Simulation summary

Within derived from the RPA on formation and cohesion (on PBEsol's orbitals), GaSb is found to have a compound E_f per Sb atom (RPA) of -0.44 eV.